crystal & symmetry & case & functional & remark & surface energy [J m⁻²] & measured \\
\hline
IrIn2 & Fm-3m & (110) surface, 8.9 Å film & r²SCAN & - & 1.1 & - \\
Y2PdSe & R-3m & (11-20) surface, 3.9 Å film & GGA-PBEsol & - & 1.0 & - \\
vanadium germanide V$_5$Ge & Cmmm & (100) facet, thickness t = 8.2 Å & PET-OMAD-S (machine-learned potential) & - & 2.4 & - \\
intermetallic AuAg$_2$In (100) surface & I-4m2 & thickness t = 8.3 Å & HISS & doubtful: it includes the strain energy of another functional's geometry & 0.9 & - \\
hafnium copper germanide HfCuGe$_2$ & P4/nmm & (101) facet, thickness t = 10.4 Å & HSE & doubtful: it includes the strain energy of another functional's geometry & 1.7 & - \\
intermetallic ScZrNi$_2$ (110) surface & Fm-3m & thickness t = 8.9 Å & GAM & - & 1.7 & - \\
Ag2TeS & Cmc21 & (100) surface, 6.7 Å film & SG4 & doubtful: it includes the strain energy of another functional's geometry & 0.2 & - \\
yttrium iron fluoride YFeF$_6$ & Fm-3m & (001) facet, thickness t = 8.2 Å & GGA-PBEsol & - & 0.5 & - \\
K2IrCl2Br4 & C2/m & (110) surface, 11.5 Å film & GGA-PBEsol & - & 0.1 & - \\
yttrium palladium sulfide Y$_7$Pd$_2$S$_2$ & Imm2 & (010) facet, thickness t = 7.4 Å & r²SCAN+SOC & doubtful: it includes the strain energy of another functional's geometry & 1.4 & - \\
calcium zirconium phosphide CaZrP$_2$ & R3m & (11-20) facet, thickness t = 3.8 Å & r²SCAN & - & 0.9 & - \\
intermetallic Ti$_2$TaNi$_2$Al$_5$ (100) surface & P4/mbm & thickness t = 12.9 Å & PET-OMat-S (machine-learned potential) & - & 1.6 & - \\
scandium carbide Sc$_5$C & R-3m & (11-20) facet, thickness t = 4.9 Å & r²SCAN & - & 1.6 & - \\
Nb2WTiO8 & Cmmm & (010) surface, 10.3 Å film & r²SCAN+rVV10 & - & 1.4 & - \\
intermetallic Sc$_2$PdAg (110) surface & P4/mmm & thickness t = 14.1 Å & HSE & doubtful: it includes the strain energy of another functional's geometry & 1.3 & - \\
hafnium zinc aluminum nitride Hf$_4$ZnAlN$_2$ & P-6m2 & (11-20) facet, thickness t = 4.8 Å & AM05 & doubtful: it includes the strain energy of another functional's geometry & 2.3 & - \\
K$_2$MnCl$_4$Br$_2$ (101) surface & I4/mmm & thickness t = 17.0 Å & HSE & - & 0.1 & - \\
intermetallic MgRuGa (100) surface & Amm2 & thickness t = 14.7 Å & HSE & doubtful: it includes the strain energy of another functional's geometry & 1.4 & - \\
strontium vanadium oxide SrV$_3$O$_8$ & C2/m & (100) facet, thickness t = 8.6 Å & r²SCAN+rVV10 & doubtful: it includes the strain energy of another functional's geometry & 1.3 & - \\
ordered AlP$_{0.5}$Sb$_{0.5}$ (11-20) surface & R3m & thickness t = 10.3 Å & r²SCAN+D3(BJ)-ATM+SOC & doubtful: it includes the strain energy of another functional's geometry & 0.7 & - \\
intermetallic BaNiCu$_2$ (11-20) surface & R-3m & thickness t = 6.2 Å & HISS & doubtful: it includes the strain energy of another functional's geometry & 0.8 & - \\
MnFe2F8 & I-42m & (101) surface, 8.7 Å film & GGA-PBEsol & not the ground state & 0.3 & - \\
cobalt zirconium germanide Co$_2$ZrGe$_2$ & I4/mmm & (100) facet, thickness t = 7.5 Å & DFT-LDA & doubtful: it includes the strain energy of another functional's geometry & 2.5 & - \\
NaLaSe2 & R-3m & (11-20) surface, 13.0 Å film & r²SCAN & - & 0.7 & - \\
CaLaZn & I4mm & (100) surface, 3.6 Å film & GGA-PBEsol & - & 0.9 & - \\
cesium silver selenide CsAgSe$_4$ & P2$_1$2$_1$2$_1$ & (010) facet, thickness t = 8.9 Å & PBEsol+D3(BJ) & doubtful: it includes the strain energy of another functional's geometry & 0.6 & - \\
Al2O3 & P21/c & (001) surface, 7.5 Å film & HSE12s & doubtful: it includes the strain energy of another functional's geometry & 1.3 & Al2O3 (phase not stated): mean surface energy = 0.905 J/m² (polycrystal) \\
intermetallic MgPtSn (10-10) surface & P-62m & thickness t = 17.2 Å & r²SCAN & - & 1.2 & - \\
intermetallic Co$_2$Ga$_2$Sn (0001) surface & P-3m1 & thickness t = 9.7 Å & MACE-MPA-0 (machine-learned potential) & - & 1.4 & - \\
tantalum aluminum oxide Ta$_2$AlO$_6$ & P4$_2$/mnm & (001) facet, thickness t = 13.4 Å & PET-OMat-S (machine-learned potential) & - & 1.6 & - \\
strontium sulfide SrS$_3$ & Aea2 & (010) facet, thickness t = 4.0 Å & optB88-vdW & doubtful: it includes the strain energy of another functional's geometry & 0.5 & - \\
ordered InAs$_{0.4}$Sb$_{0.6}$ (010) surface & Cm & thickness t = 6.7 Å & HSE & doubtful: it includes the strain energy of another functional's geometry & 0.5 & - \\